Calculated properties

When an O vacancy with added H and OH near the interface of SiO2 on Si(001) (model 3) (1.8 Å into the amorphous SiO2 from interface 1) is calculated with r²SCAN (remark: one site in one model; shallow levels aren't counted; a lower structure may be missing; its depth differs with its charge), the charge state of lowest formation energy over the whole Si band gap is 0.00 e.